Calculated properties

crystal, symmetry, case, functional, remark, result
ordered Sn₀.₁₂₅Ge₀.₈₇₅, "Amm2, #38", -, DFT-PBE, -, lowest optical phonon at the zone centre (negative if imaginary) 44.96 cm⁻¹
rock salt lead monotelluride, -, +0.5% biaxial strain in the (001) plane, DFT-PBEsol, -, lowest optical phonon at the zone centre (negative if imaginary) 38.26 cm⁻¹
Pb2TeS, R-3m, -1.5% biaxial strain in the (0001) plane, DFT-PBE, -, lowest optical phonon at the zone centre (negative if imaginary) 24.27 cm⁻¹
Ta₂WCrN₂ (tantalum tungsten chromium nitride), "P4mm, #99", -, PET-OMat-S (machine-learned potential), -, lowest optical phonon at the zone centre (negative if imaginary) 104.4 cm⁻¹
TaSi₃C₄, "P3m1, #156", -, SevenNet-0 (machine-learned potential), -, lowest optical phonon at the zone centre (negative if imaginary) 94.07 cm⁻¹
NiAs-type SnCu, "P6₃/mmc, #194", -, DFT-PBEsol, -, lowest optical phonon at the zone centre (negative if imaginary) 115.6 cm⁻¹
ordered InSe₀.₅S₀.₅, -, "free-standing 2D crystal, +2% uniaxial strain in its plane, at right angles to a shortest lattice vector", MACE-MPA-0 (machine-learned potential), -, lowest optical phonon at the zone centre (negative if imaginary) 41.85 cm⁻¹
L11 NiCu, -, at 4.5 GPa, DFT-PBEsol, -, lowest optical phonon at the zone centre (negative if imaginary) 142.9 cm⁻¹
B2 PdAl, Pm-3m, -1% biaxial strain in the (110) plane, DFT-PBE, -, lowest optical phonon at the zone centre (negative if imaginary) 218.0 cm⁻¹
ordered HgSe₀.₇₅Te₀.₂₅, "P3m1, #156", -, SevenNet-0+D3(BJ) (machine-learned potential), -, lowest optical phonon at the zone centre (negative if imaginary) 10.06 cm⁻¹
CdZn₃Se₃Te, "Pmm2, #25", -, Stillinger-Weber (force field), -, lowest optical phonon at the zone centre (negative if imaginary) 62.34 cm⁻¹
Mg₂OsH₆ (magnesium osmium hydride), "Fm3̄m, #225", -, DFT-PBEsol, -, lowest optical phonon at the zone centre (negative if imaginary) 180.6 cm⁻¹
ordered InTe₀.₇₅S₀.₂₅, "Cmmm, #65", -, PET-MAD-S 1.6 (machine-learned potential), -, lowest optical phonon at the zone centre (negative if imaginary) -42.18 cm⁻¹
wurtzite aluminum monophosphide, "P6₃mc, #186", -, BLYP, -, lowest optical phonon at the zone centre (negative if imaginary) 113.5 cm⁻¹
AlB₂P₂Sb, "P3m1, #156", -, PET-OMat-S+D3(BJ) (machine-learned potential), -, lowest optical phonon at the zone centre (negative if imaginary) 93.13 cm⁻¹
trigonal Te, P3121, +2.25% shear strain between [1-100] and [11-20], DFT (LDA), -, lowest optical phonon at the zone centre (negative if imaginary) 77.80 cm⁻¹
Ru4GeSi3, R3, +2% biaxial strain in the (0001) plane, DFT-r2SCAN, -, lowest optical phonon at the zone centre (negative if imaginary) 146.3 cm⁻¹
Al₄PAsSb₂, "Cm, #8", +2% biaxial strain in the (100) plane, PBE+D3(BJ), -, lowest optical phonon at the zone centre (negative if imaginary) 60.74 cm⁻¹
YGa₂N₃ (yttrium gallium nitride), "P3̄m1, #164", -, DFT-r2SCAN, -, lowest optical phonon at the zone centre (negative if imaginary) -135.8 cm⁻¹; mean electronic relative permittivity 8.432; long-wavelength refractive index (mean over directions) 2.904
MgHfSi (magnesium hafnium silicide), "P6₃/mmc, #194", -, DFT-PBEsol, -, lowest optical phonon at the zone centre (negative if imaginary) 88.42 cm⁻¹
K₄AsI, "I4/mmm, #139", -, DFT (LDA), -, lowest optical phonon at the zone centre (negative if imaginary) -62.45 cm⁻¹
Ga3PAsSb, Imm2, -, DFT-r2SCAN, doubtful: the result may have an error that comes from the set-up or the analysis, lowest optical phonon at the zone centre (negative if imaginary) 19.64 cm⁻¹
Li₂AlPTe, "P4/mmm, #123", -, DFT-PBEsol, -, lowest optical phonon at the zone centre (negative if imaginary) -43.01 cm⁻¹
ordered Sc₀.₈Al₀.₂N, "I4/mmm, #139", -, DFT-r2SCAN, -, lowest optical phonon at the zone centre (negative if imaginary) -113.1 cm⁻¹
ordered AlP₀.₅As₀.₅, "R3m, #160", -, WC, -, lowest optical phonon at the zone centre (negative if imaginary) 85.85 cm⁻¹
MoSi2-type Au2Al, I4/mmm, at 16 GPa, EAM (force field), -, lowest optical phonon at the zone centre (negative if imaginary) 114.5 cm⁻¹
Nb₂Se₅ (niobium selenide), "Pmm2, #25", -, MACE-MPA-0 (machine-learned potential), -, lowest optical phonon at the zone centre (negative if imaginary) -56.99 cm⁻¹
intermetallic PtAu, "P6̄m2, #187", +2.25% biaxial strain in the (0001) plane, DFT-PBEsol, -, lowest optical phonon at the zone centre (negative if imaginary) 46.02 cm⁻¹
RuNi, P4/mmm, +1.5% shear strain between [001] and [100], PET-OMAD-S (machine-learned potential), -, lowest optical phonon at the zone centre (negative if imaginary) 193.4 cm⁻¹
Ge₅Si₉, "R3m, #160", -, Tersoff (force field), -, lowest optical phonon at the zone centre (negative if imaginary) 51.96 cm⁻¹
half-Heusler HoNiSb, -, -, DFT-PBEsol, -, lowest optical phonon at the zone centre (negative if imaginary) 152.1 cm⁻¹
ordered Sn₀.₇₅Si₀.₂₅O₂, "P2, #3", on the lattice of Sn3GeO8, DFT-PBEsol, -, lowest optical phonon at the zone centre (negative if imaginary) 135.4 cm⁻¹